First-principles data

## serrabrancaite (MnPO4·H2O)
r²SCAN+U results
centroid of the Mn-projected phonon DOS: 282 cm-1
centroid of the H-projected phonon DOS: 1685 cm-1
centroid of the P-projected phonon DOS: 635 cm-1
centroid of the O-projected phonon DOS: 499 cm-1

## Pb2O3 (P21/c), at 600 K
r2SCAN results
intragrain lattice thermal conductivity along a for a grain size of 100 nm: 1.0 W/m-K
κL ∥ b (within one 100 nm grain): 1.2 W/m-K
c-axis lattice thermal conductivity of a single 100 nm grain: 1.2 W/m-K